## TaNbS3Se (P3m1), point defect Sc_Ta, 1 of 4 replaced
PBE+D3(BJ) results
substitution energy E_sub: -0.49 eV

## GeSiO4 (Cmmm), point defect Sb_Si, 1 of 4 replaced
PBE results
remark: doubtful
substitution energy E_sub: 5.76 eV

## K4Br3Cl (Im-3m), S substituting for Br, 1 in 12
PBE+D3(BJ) results
remark: doubtful: it includes the strain energy of another functional's geometry
substitution energy E_sub: 3.15 eV

## double perovskite Ba2ScNbO6, point defect Ti_Sc, 1 of 4 replaced
r2SCAN results
substitution energy E_sub: 1.70 eV

## SnGe3 (P-3m1), Sb substituting for Ge (site 2 of 3), 1 in 24
MACE-MPA-0 (machine-learned potential) results
substitution energy E_sub: 0.29 eV

## CuPt-ordered InGaSb2, point defect Mg_Ga, 1 of 7 replaced
PET-OMat-S (machine-learned potential) results
substitution energy E_sub: -0.12 eV

## TaHfSe4 (P-6m2), point defect As_Se (next to 3 Hf), 1 of 16 replaced
PET-MAD-S 1.6 (machine-learned potential) results
remark: doubtful: it includes the strain energy of another functional's geometry
substitution energy E_sub: 2.10 eV

## LiPF6 (R-3), point defect Sb_P, 1 of 4 replaced
PBEsol results
remark: doubtful: two programs disagree under PBEsol
substitution energy E_sub: 2.01 eV

## Mg2SO (P4/mmm), point defect N_S, +0.5% biaxial strain in the (001) plane, 1/8 doping
PBEsol results
remark: doubtful
substitution energy E_sub: 2.05 eV

## NaAgCl2 (P4/mmm), point defect Se_Cl (next to 4 Ag and 2 Na), 1 of 16 replaced
PBE results
remark: doubtful: it includes the strain energy of another functional's geometry
substitution energy E_sub: 1.73 eV

## TaMoS4 (P-6m2), P substituting for S (next to 3 Mo), 1 in 16
MACE-MPA-0 (machine-learned potential) results
remark: doubtful: it includes the strain energy of another functional's geometry
substitution energy E_sub: 1.29 eV

## Ca2Sn (Pnma), point defect Ag_Ca (4-fold site), 1 of 16 replaced
SevenNet-l3i5 (machine-learned potential) results
substitution energy E_sub: 0.74 eV